Simulation summary

Y4Al2C5 (P2/m, monoclinic), helium interstitial defect (He_i) / r2SCAN (remark: in a cell of 44 atoms) / binding energy Eb of one inserted He atom: -0.80 eV / volume change on inserting one He atom: 1.2 Å3
tetragonal trinickel phosphide, helium interstitial defect (He_i) / r2SCAN / binding energy Eb of one inserted He atom: -3.90 eV / volume change on inserting one He atom: 7.6 Å3 / change in total magnetic moment of the cell on adding one He atom: 0.00 μ_B
LaRh2P (Cmcm), interstitial He / r2SCAN / binding energy Eb of one inserted He atom: -1.91 eV / volume change on inserting one He atom: 5.0 Å3 / change in total magnetic moment of the cell on adding one He atom: 0.00 μ_B
magnesium molybdate (P-1, triclinic), helium interstitial defect (He_i) / r2SCAN / binding energy Eb of one inserted He atom: -0.61 eV / volume change on inserting one He atom: 10.5 Å3 / change in total magnetic moment of the cell on adding one He atom: 0.00 μ_B
CaTi8O6 (P2/m, monoclinic), helium interstitial defect (He_i) / r2SCAN / binding energy Eb of one inserted He atom: -0.38 eV / volume change on inserting one He atom: 1.8 Å3 / change in total magnetic moment of the cell on adding one He atom: 0.00 μ_B
NiRhP6 (C2/m), interstitial He / r2SCAN / binding energy Eb of one inserted He atom: -0.14 eV / volume change on inserting one He atom: 0.8 Å3 / change in total magnetic moment of the cell on adding one He atom: 0.07 μ_B
KNbN2 (P3121), interstitial He / r2SCAN / binding energy Eb of one inserted He atom: -0.37 eV / volume change on inserting one He atom: 2.8 Å3 / change in total magnetic moment of the cell on adding one He atom: 0.00 μ_B
Zr3O3N2 (Cm), interstitial He / r2SCAN / binding energy Eb of one inserted He atom: -0.28 eV / volume change on inserting one He atom: 0.9 Å3 / change in total magnetic moment of the cell on adding one He atom: 0.00 μ_B
ScTi8N11 (P-1, triclinic), helium interstitial defect (He_i) / r2SCAN / binding energy Eb of one inserted He atom: -0.89 eV / volume change on inserting one He atom: 2.4 Å3 / change in total magnetic moment of the cell on adding one He atom: 0.00 μ_B
calcium scandate (Fd-3m, cubic), helium interstitial defect (He_i) / PBEsol / binding energy Eb of one inserted He atom: -0.79 eV / volume change on inserting one He atom: 2.5 Å3 / change in total magnetic moment of the cell on adding one He atom: 0.00 μ_B
Ti6O (P-31c, trigonal), helium interstitial defect (He_i) / r2SCAN / binding energy Eb of one inserted He atom: -2.85 eV / volume change on inserting one He atom: 5.7 Å3 / change in total magnetic moment of the cell on adding one He atom: 0.00 μ_B
Sc2N (R-3m, rhombohedral), helium interstitial defect (He_i) / r2SCAN / binding energy Eb of one inserted He atom: -1.86 eV / volume change on inserting one He atom: 4.7 Å3 / change in total magnetic moment of the cell on adding one He atom: 0.00 μ_B
Sc2Hf4TaN8 (I4/mmm, tetragonal), helium interstitial defect (He_i) / r2SCAN / binding energy Eb of one inserted He atom: -0.68 eV / volume change on inserting one He atom: 1.6 Å3 / change in total magnetic moment of the cell on adding one He atom: 0.00 μ_B
Sc6WN8 (Fmm2), interstitial He / r2SCAN (remark: in a cell of 15 atoms) / binding energy Eb of one inserted He atom: -0.71 eV / volume change on inserting one He atom: 1.9 Å3
Sc6Hf3C6Sb2 (P-31m, trigonal), helium interstitial defect (He_i) / r2SCAN / binding energy Eb of one inserted He atom: -0.41 eV / volume change on inserting one He atom: 1.5 Å3 / change in total magnetic moment of the cell on adding one He atom: 0.00 μ_B
silver aluminate (Pna21, orthorhombic), helium interstitial defect (He_i) / r2SCAN (remark: in a cell of 16 atoms) / binding energy Eb of one inserted He atom: -1.02 eV / volume change on inserting one He atom: 5.1 Å3
Zr3SiC (Cmcm, orthorhombic), helium interstitial defect (He_i) / r2SCAN (remark: in a cell of 20 atoms) / binding energy Eb of one inserted He atom: -2.13 eV / volume change on inserting one He atom: 2.4 Å3
Hf2In2N (P-6m2, hexagonal), helium interstitial defect (He_i) / r2SCAN / binding energy Eb of one inserted He atom: -1.40 eV / volume change on inserting one He atom: 6.5 Å3 / change in total magnetic moment of the cell on adding one He atom: 0.00 μ_B
Sc4Zr3Ta4C8 (C2/m, monoclinic), helium interstitial defect (He_i) / r2SCAN / binding energy Eb of one inserted He atom: -0.54 eV / volume change on inserting one He atom: 1.8 Å3 / change in total magnetic moment of the cell on adding one He atom: 0.00 μ_B
EuOs2P2 (I4/mmm), interstitial He / r2SCAN (remark: in a cell of 15 atoms) / binding energy Eb of one inserted He atom: -1.32 eV / volume change on inserting one He atom: 28.9 Å3
Pd5ZnAl5 (P3m1, trigonal), helium interstitial defect (He_i) / r2SCAN (remark: in a cell of 33 atoms) / binding energy Eb of one inserted He atom: -1.26 eV / volume change on inserting one He atom: 3.9 Å3
NaHf2N3 (P63/mmc), interstitial He / r2SCAN / binding energy Eb of one inserted He atom: -0.86 eV / volume change on inserting one He atom: 3.2 Å3 / change in total magnetic moment of the cell on adding one He atom: 0.00 μ_B
Ti7W2C6Sb2 (C2/m, monoclinic), helium interstitial defect (He_i) / PBEsol / binding energy Eb of one inserted He atom: -1.30 eV / volume change on inserting one He atom: 6.3 Å3 / change in total magnetic moment of the cell on adding one He atom: 0.00 μ_B
Lu2(CN2)3 (C2/m), interstitial He / r2SCAN / binding energy Eb of one inserted He atom: -0.09 eV / volume change on inserting one He atom: 2.0 Å3 / change in total magnetic moment of the cell on adding one He atom: 0.00 μ_B
Sr2Zr7O16 (R-3, rhombohedral), helium interstitial defect (He_i) / r2SCAN (remark: in a cell of 25 atoms) / binding energy Eb of one inserted He atom: -0.88 eV / volume change on inserting one He atom: 2.2 Å3
ordered Ge0.5Si2.5N4 (P-1, triclinic), helium interstitial defect (He_i) / r2SCAN / binding energy Eb of one inserted He atom: -0.41 eV / volume change on inserting one He atom: 0.7 Å3 / change in total magnetic moment of the cell on adding one He atom: 0.00 μ_B
Ni2SiP5 (C2/m, monoclinic), helium interstitial defect (He_i) / r2SCAN / binding energy Eb of one inserted He atom: -0.19 eV / volume change on inserting one He atom: 0.9 Å3 / change in total magnetic moment of the cell on adding one He atom: 0.00 μ_B
PaPt2In (P21/m, monoclinic), helium interstitial defect (He_i) / r2SCAN / binding energy Eb of one inserted He atom: -2.12 eV / volume change on inserting one He atom: 12.2 Å3 / change in total magnetic moment of the cell on adding one He atom: 0.00 μ_B
Ta2Ni4Ir3Al6 (R3m), interstitial He / r2SCAN / binding energy Eb of one inserted He atom: -1.41 eV / volume change on inserting one He atom: 3.0 Å3 / change in total magnetic moment of the cell on adding one He atom: 0.00 μ_B
aluminum nitride (Cmc21, orthorhombic), helium interstitial defect (He_i) / r2SCAN (remark: in a cell of 40 atoms) / binding energy Eb of one inserted He atom: -1.81 eV / volume change on inserting one He atom: 3.0 Å3
C49 HfSi2 (Cmcm), interstitial He / r2SCAN / binding energy Eb of one inserted He atom: -3.30 eV / volume change on inserting one He atom: 8.3 Å3 / change in total magnetic moment of the cell on adding one He atom: 0.00 μ_B
HfTa2O7 (C2/c, monoclinic), helium interstitial defect (He_i) / r2SCAN / binding energy Eb of one inserted He atom: -0.95 eV / volume change on inserting one He atom: 7.1 Å3 / change in total magnetic moment of the cell on adding one He atom: 0.00 μ_B